DFT results

Q: What does DFT-r2SCAN give for an In atom (bonded to 5 O; 3.64 Å from the defect) at an O vacancy holding one H (charge -1; as H on metal; the missing O was bonded to 2 In and 1 Zn; nearest metals In at 1.6 Å, In at 2.1 Å, In at 2.2 Å, Zn at 2.6 Å and Zn at 3.1 Å) in amorphous In-Ga-Zn-O (In:Ga:Zn = 3:1:1) (remark: such values missed their lab check, which had only other elements; a learned potential made the glass; it may ionize in a larger cell; metals trap two of the electrons, and in HSE06 such forms are almost never as stable as charge +1)?
A: The C_Q(¹¹⁵In) is 185 MHz and the electric field gradient asymmetry parameter is 0.50.